rev-vdW-DF2 gives Ru(10-15) with adsorbed CH2C(CH2)O (remark: this method missed its lab check) an E_form (ref. CH4(g), H2O(g), H2(g)) of 1.56 eV.

HISS gives oxygen interstitial (O_i) in low-density amorphous InGaZnO4, density 5.24 g/cc (at a site where it rests at charge 0 as a peroxide ion, with O bonded to Ga at 1.91 Å, Ga at 1.95 Å, and O bonded to In at 2.17 Å, Fermi level at the conduction band minimum, against ½O2) (remark: a learned potential made the glass; not checked against measurements, and a related check on crystals missed; one site in one model) an E_f (q = 0) of 1.19 eV and an E_f (q = -2) of -1.46 eV.

optB88-vdW//rev-vdW-DF2 gives CCCHO adsorbed on Mo(111) (remark: the same calculation in rev-vdW-DF2 missed its lab check) an E_form (ref. CH4(g), H2O(g), H2(g)) of 2.28 eV.

optB88-vdW//rev-vdW-DF2 predicts that adsorbed CH3CC on Si-terminated NiSi2(111) (remark: the same calculation in rev-vdW-DF2 missed its lab check) has a formation energy with CH4(g) and H2(g) as reference states of 4.00 eV.

HSE06 gives F on O's site in amorphous Ga-Zn oxide (Ga:Zn = 1:2) (at an O site originally bonded to Zn at 1.95 Å, Zn at 1.97 Å, Zn at 2.00 Å, Zn at 2.02 Å, Fermi level at the conduction band minimum, against ½F2 and ½O2) (remark: a learned potential made the glass; not checked against measurements; one site in one model; includes a lasting rearrangement of the glass) an E_f (q = -1) of 0.76 eV.

rev-vdW-DF2 gives Rh(111) with adsorbed SiHCl (remark: this method missed its lab check) an E_form (ref. SiH4(g), HCl(g), H2(g)) of -2.68 eV.

rev-vdW-DF2 gives Ir(111) with adsorbed P2 (remark: this method missed its lab check) a formation energy with PH3(g) and H2(g) as reference states of -3.53 eV.

r2SCAN predicts that F_O in amorphous In-Ga-Zn-O (In:Ga:Zn = 1:3:2) (at an O site originally bonded to Ga at 1.86 Å, Ga at 1.89 Å, In at 2.19 Å, Fermi level at the conduction band minimum, against ½F2 and ½O2) (remark: a learned potential made the glass; not checked against measurements; one site in one model) has an E_f (q = +1) of -0.53 eV.